Task: estimate the HSE06 on r²SCAN+rVV10 geometries result for rock salt GaN with Ca on 12.5% of the cation sites and Ge on 12.5% of the cation sites (stress-free, one quasi-random Ga36Ca6Ge6N48 cell) (remark: the same calculation in r2SCAN+rVV10 missed its lab check).
Answer: energy referenced to the wurtzite polymorph 701.5 meV per formula unit